melt-quenched amorphous InGaZnO4 (quench rate 3 K/ps), O atom (neighbours Ga at 1.80 Å (which has 2 O), Ga at 1.87 Å (4 O), In at 2.24 Å (6 O); 2.74 Å from the defect) at an O vacancy holding one H (charge 0; as H on metal; the missing O was bonded to 2 In and 1 Ga; nearest metals Ga at 1.7 Å, In at 2.0 Å, In at 2.4 Å, Ga at 3.3 Å and Zn at 3.4 Å) by LAK on r2SCAN geometries (remark: not checked against measurements; a learned potential made the glass; it may ionize in a larger cell; this form is never the stable one in HSE06) -> isotropic hyperfine interaction constant of the ¹⁷O nucleus -19.5 MHz, principal value of A(¹⁷O) with the smallest magnitude -7.7 MHz, ¹⁷O hyperfine coupling A_yy (intermediate-magnitude principal value) -8.4 MHz, largest-magnitude principal value of the ¹⁷O hyperfine tensor -42.4 MHz
amorphous In-Zn-O with In:Zn = 1:5, O atom (neighbours Zn at 1.87 Å (which has 5 O), Zn at 1.94 Å (4 O), In at 2.19 Å (5 O), In at 2.32 Å (4 O); 4.29 Å from the defect) at an O vacancy holding one H (charge 0; as H on metal; the missing O was bonded to 2 In and 1 Zn; nearest metals Zn at 2.0 Å, In at 2.1 Å, In at 2.6 Å, Zn at 2.8 Å and Zn at 3.0 Å) by r²SCAN (remark: not checked against measurements; a learned potential made the glass; it may ionize in a larger cell; this form is never the stable one in HSE06) -> isotropic hyperfine interaction constant of the ¹⁷O nucleus -46.2 MHz, principal value of A(¹⁷O) with the smallest magnitude -37.1 MHz, ¹⁷O hyperfine coupling A_yy (intermediate-magnitude principal value) -37.3 MHz, largest-magnitude principal value of the ¹⁷O hyperfine tensor -64.0 MHz